DFT results

W2FeB2 in P4/mbm, Al replacing B, 1 in 12; LDA; density of states within about 0.4 eV of the Fermi level: 0.605 states/eV per atom; spin polarisation near the Fermi level: -31.12 %; net spin moment of the cell: 9.057 μB; largest spin moment on one atom: 1.486 μB
Co3Pt13 in Amm2, neutral Pt on the Co site (next to 2 Co and 10 Pt), 32-atom cell; r2SCAN; density of states within about 0.4 eV of the Fermi level: 1.102 states/eV per atom; spin polarisation near the Fermi level: -28.58 %; net spin moment of the cell: 20.97 μB; largest spin moment on one atom: 2.366 μB
SnMoSe4 in Cm, neutral Se vacancy (next to 2 Mo and 1 Sn), 36-atom cell; LDA; density of states within about 0.4 eV of the Fermi level: 0.454 states/eV per atom
Ga5AlN5As in Cm, P replacing N (site 3 of 5), 1 in 15; r²SCAN+D4; density of states within about 0.4 eV of the Fermi level: 0.035 states/eV per atom
MgCd5Hg2Te8 in Pm, neutral Te vacancy (site 5 of 8), 32-atom cell; AM05; density of states within about 0.4 eV of the Fermi level: 0.191 states/eV per atom
NbWSe2Te2 in P3m1; rev-vdW-DF2; density of states within about 0.4 eV of the Fermi level: 0.497 states/eV per atom
CuAuIn4 in I422; r²SCAN+SOC; density of states within about 0.4 eV of the Fermi level: 0.330 states/eV per atom
Ni2PdSn4 in C2/m; LDA; density of states within about 0.4 eV of the Fermi level: 0.373 states/eV per atom
BaRh2P2 in I4/mmm, Ir replacing Rh, 1 in 10; LDA; density of states within about 0.4 eV of the Fermi level: 0.657 states/eV per atom
La3PSe2 in Immm, neutral P vacancy, 30-atom cell; r²SCAN+SOC; density of states within about 0.4 eV of the Fermi level: 0.522 states/eV per atom
Ru4Rh in P-3m1; revTPSS; density of states within about 0.4 eV of the Fermi level: 0.924 states/eV per atom
MgCdCu3Ga in P6_3mc; r²SCAN+D4; density of states within about 0.4 eV of the Fermi level: 0.192 states/eV per atom
TiNi2ZnAl4 in I4/mmm, vanadium replacing Ti, 1 in 4; HSE06; density of states within about 0.4 eV of the Fermi level: 0.274 states/eV per atom
VMo7 in P4/mmm, Ta replacing vanadium, 1 in 4; HSE06; density of states within about 0.4 eV of the Fermi level: 0.402 states/eV per atom
Hf2ZnC in R-3m, neutral Hf vacancy, 28-atom cell; PBEsol; density of states within about 0.4 eV of the Fermi level: 0.445 states/eV per atom
Sc6PdSi2 in P31m, Ge replacing Si, 1 in 6; HSE03 (remark: doubtful: the cells may differ in a second way, such as a distortion that only some of them made, so their differences needn't come from the stated change); density of states within about 0.4 eV of the Fermi level: 0.893 states/eV per atom